According to r2SCAN+D3(BJ), a neutral vacancy on the scandium sublattice (8-fold site) in Sc$_5$Ir$_3$ (space group P6$_3$/mcm) (32-atom simulation cell) has a D(E) averaged from about 0.4 eV below to about 0.4 eV above E$_F$ of 0.680 states/eV per atom.
According to PBEsol, SrCo$_2$Sb$_2$ (space group I4/mmm) has a lowest optical phonon frequency at Γ (imaginary shown as negative) of 64.74 cm⁻¹.
At the PET-OMAD-S (machine-learned potential) level, Ag$_6$BiPSe$_8$ (space group F-43m) shows a Voigt–Reuss–Hill shear modulus of 10.70 GPa, a VRH-averaged elastic modulus E of 29.95 GPa, a highest Γ-point phonon frequency of the simulation cell of 310.4 cm⁻¹, an enthalpy of mixing ΔH$_{mix}$ from the P-43m end members Ag$_3$BiSe$_4$ and Ag$_3$PSe$_4$ of 29.65 meV per atom, a Poisson's ratio (Hill) of 0.400 and a polycrystalline P-wave velocity of 3.240 km s⁻¹.
At the PBEsol level, the (11-20) surface of RuNi2Cu (space group R3m) (6.4 Å film) shows a D(E) averaged from about 0.2 eV below to about 0.2 eV above E$_F$ of 1.399 states/eV per atom, a spin polarization P close to the Fermi level of -28.63 % and a maximum site-projected spin moment of 0.555 μB.
According to AM05, a gold-on-niobium substitution (11-fold site) in Nb$_5$Si$_3$ (pentaniobium trisilicide) (space group I4/mcm) (doped with 10% gold) has a D(E) averaged from about 0.4 eV below to about 0.4 eV above E$_F$ of 0.463 states/eV per atom.
At the r2SCAN+SOC level, the (110) facet of Zr$_2$AuZn (space group P4/mmm) (8.7 Å slab) shows a work function of 3.85 eV.
At the HSE06 level, S substituting for C (next to 3 Hf and 3 Zr) in Hf4Zr3C2N5 (space group Cm) (1 in 6) shows a D(E) averaged from about 0.4 eV below to about 0.4 eV above E$_F$ of 0.251 states/eV per atom.
At the HSE06 level, a neutral B interstitial in Co2AuSe4 (space group I41/amd) (28-atom cell, from the pure elements) (remark: doubtful: it includes the strain energy of another functional's geometry) shows a formation energy of 1.82 eV.